- non-crystalline InGaZnO4 carrying 6.9 OH per nm² of surface, surface Ga atom (bonded to 3 O, and to O of the adsorbate; 1.3 Å below the adsorbate-free surface's top heavy atom) beside reacted hexafluoroacetylacetone (enol) (split into C5HF6O2 (on Ga) and H (on O)), coverage 0.86 per nm²: PBEsol ΔSCF on r2SCAN+rVV10 geometries (remark: its lab check passed, but had no case like this; one small patch, and a learned potential made the glass; the surface is metastable, as it has a lower form; other products may be lower) XPS chemical shift of Ga 2p3/2 from the substrate component 0.88 eV
- bare GaN(10-10), surface Ga atom (bonded to 3 N; 0.3 Å below the surface's top heavy atom; one of 6 alike): PBEsol ΔSCF on r2SCAN+rVV10 geometries (remark: its lab check passed, but had no case like this) XPS chemical shift of Ga 2p3/2 from the substrate component 0.62 eV